Simulation summary

- monoclinic Cd3I5 (C2/m): HSE06 calculated bandgap 2.71 eV